First-principles data

crystal  symmetry  case  method  remark  result
BaLaSn2N3  P1  -  r2SCAN meta-GGA  -  maximum atomic magnetic moment μ$_{max}$ 0.20 μB; μ$_{0M}$ 0.00 T; Fermi-level spin polarization magnitude 0.00 %; FM stabilisation energy against the most favourable competing order -9 meV per magnetic atom
Ti4MoNi3  Pmm2  (010) surface, no spin  r2SCAN meta-GGA  perhaps lowered by a distortion  surface energy per unit area 2.1 J/m²
monoclinic Mg$_2$SrO$_3$  C2/m, no. 12  -  r2SCAN meta-GGA  -  average volume per atom 13 Å3/atom
Ti2MoFe6  R-3m  -  GGA-PBEsol  -  B$_0$ 212 GPa